N on O's site near the interface of Al2O3 on Al0.25Ga0.75N(0001), 2.8 Å into the amorphous Al2O3 from interface 1, the Ga face, (0001), of Al0.25Ga0.75N against Al2O3, at a site bonded to 4 Al by HISS (remark: one site in one model; shallow levels aren't counted; includes a wider rearrangement of the stack; a more oxidized form may be more stable; its depth differs with its charge) => stable defect charge at EF − EV = 0, with EV that of Al₀.₂₅Ga₀.₇₅N 3 e, equilibrium charge state with EF at the conduction band edge of Al₀.₂₅Ga₀.₇₅N -1 e
•N≡Ga3 dangling bond with an added F, near the interface of SiO₂ on polar-face Al₀.₂₅Ga₀.₇₅N, 1.1 Å deep in Al₀.₂₅Ga₀.₇₅N, interface 2, N-face (0001̄) Al₀.₂₅Ga₀.₇₅N/SiO₂ by DFT-HSE06 (remark: one site in one model; shallow levels aren't counted; a lower structure may be missing; the passivant doesn't stay bonded at the defect; the defect moves or rebonds away from this site; the carrier is trapped on other atoms nearby) => stable defect charge at EF − EV = 0, with EV that of Al₀.₂₅Ga₀.₇₅N 1 e, equilibrium charge state with EF at the conduction band edge of Al₀.₂₅Ga₀.₇₅N -2 e
Al dangling bond backed by three N, with the Al replaced by Ge, near the Si₃N₄/polar Al₀.₂₅Ga₀.₇₅N interfaces, Al₀.₂₅Ga₀.₇₅N side of interface 1 with Si₃N₄ (Al₀.₂₅Ga₀.₇₅N(0001), metal polarity), distance 0.7 Å by TASK (remark: one site in one model; shallow levels aren't counted; the defect moves or rebonds away from this site) => stable defect charge at EF − EV = 0, with EV that of Al₀.₂₅Ga₀.₇₅N 2 e, equilibrium charge state with EF at the conduction band edge of Al₀.₂₅Ga₀.₇₅N 0.00 e